SevenNet-l3i5 (machine-learned potential) run on SrPdRuGe2 in F222 finished: volume = 20.0 Å³ per atom
LDA run on PdAl2 in Fm-3m (remark: without LO-TO splitting) finished: top optical phonon = 288 cm⁻¹
PBEsol run on CaLa2Ir in R3m, pressure: 2 GPa finished: lowest optical phonon at the zone centre (negative if imaginary) = 62.96 cm⁻¹
vdW-DF run on TiO3 in R-3m (remark: doubtful: a missing or small moment may come from starting with too little spin, or none) finished: density of states within about 0.4 eV of the Fermi level = 1.013 states/eV per atom, largest spin moment on one atom = 0.000 μB
r²SCAN run on Ga2Al2P3Bi in P3m1 finished: volume = 22.9 Å³ per atom
EAM (force field) run on Ta2CoAl3 in R-3m (remark: doubtful: it relaxed to a cell whose proportions differ from the given one's by over 8%) finished: elastic constant C44 = 34.60 GPa, Poisson's ratio (Hill average) = 0.368, longitudinal speed of sound in a polycrystal = 4.489 km/s, transverse speed of sound in a polycrystal = 2.050 km/s, elastic Debye temperature = 273.1 K
r²SCAN run on CdLa3O in Pm-3m, -1% uniaxial strain parallel to [110] finished: lowest optical phonon at the zone centre (negative if imaginary) = 62.51 cm⁻¹
PBEsol+D3(BJ) run on AgCu2I4 in P-42m, +1.2% isotropic strain within the (001) plane (remark: doubtful: the average over energy may be far from the value at the Fermi level itself, and can even change the other way) finished: density of states within about 0.2 eV of the Fermi level = 0.837 states/eV per atom
MACE-MPA-0 (machine-learned potential) run on KLiZnO2 in P3m1 finished: energy of formation = -1.59 eV per atom
PET-OMat-S (machine-learned potential) run on TiCu2Al in Fm-3m, +3% uniaxial strain along [110] finished: lowest optical phonon at the zone centre (negative if imaginary) = 129.4 cm⁻¹
PBEsol run on MgZn2Se3 in Pmn21 finished: energy of formation = -0.84 eV per atom
HSE06 run on Y3ZnAl2 in P4/mmm finished: density of states within about 0.4 eV of the Fermi level = 0.395 states/eV per atom